Calculated properties

PBEsol predicts that CoAl2Si2 (C2/m) has a volume of 14 Å³/atom.